Calculated properties

Task: estimate the DFT-r2SCAN result for Ni6RuPt (space group P4/mmm).
Answer: bare plasma frequency ω_pl 5.67 eV, rms band velocity at the Fermi level 3.80 ×10⁵ m/s, resistivity–mean free path product (ρλ) 7.80 ×10⁻¹⁶ Ω m², ħω_p,min 5.65 eV, maximum plasma energy ħω_p 5.68 eV and ρ_0λ along the best axis 7.64 ×10⁻¹⁶ Ω m²

Task: estimate the DFT-r2SCAN result for B82-Zr2Al.
Answer: second-order elastic constant C11 187 GPa, second-order elastic constant C12 93.7 GPa, second-order elastic constant C13 52.0 GPa, second-order elastic constant C33 201 GPa and second-order elastic constant C44 63.5 GPa